Computed values

| Formula | Space group | Theory | Result |
|---|---|---|---|
| beta-SDU | - | r²SCAN shifted to the HSE06 gap+SOC | onset of direct absorption at 1 per μm 3.51 eV; calculated onset above band gap 0.38 eV; onset of direct absorption at 10 per μm 4.25 eV; direct absorption at 589 nm 0.00 per μm; efficiency of an ideal solar cell 0.5 μm thick by direct absorption 1.2 % |
| Y<sub>2</sub>Ir<sub>4</sub>InSi<sub>3</sub> | P-4m2 | r²SCAN | states at Fermi level with spin-orbit coupling 0.50 per eV per atom |
| PbTcCl6 | C2/m | r²SCAN+rVV10 | mean Bader charge (Pb) 1.38 e; mean Bader charge (Tc) 1.71 e; mean Bader charge (Cl) -0.52 e |
| Tl<sub>2</sub>AgCuCl<sub>4</sub> | I-42m | r²SCAN+rVV10 | formation energy -0.92 eV per atom |
| TlAuPaTe<sub>3</sub> | P2<sub>1</sub>/m | r²SCAN+rVV10 shifted to the HSE06 gap | refractive index at 589 nm (at 5° from a) 3.61; refractive index at 589 nm (at 6° from b) 3.90; refractive index at 589 nm (nearly perpendicular to the ab plane) 4.23 |
| Y<sub>5</sub>PtCu<sub>2</sub> | I4/mcm | r²SCAN | field gradient Vzz (Cu) 5.72 ×10²¹ V/m²; field gradient's asymmetry (Cu) 0.88; quadrupole coupling size (Cu) 30.4 MHz; highest NQR line (Cu) 17.1 MHz |
| Li2Pr2Ge3 | Cmcm | r²SCAN | interband ε2 (0.5 eV) 36; interband ε2 (0.75 eV) 25; interband ε2 (1 eV) 18; interband ε2 (1.25 eV) 15; interband ε2 (1.5 eV) 15; interband ε2 (2 eV) 20 |
| MgHfPdCu | F-43m | r²SCAN | bulk modulus 127 GPa |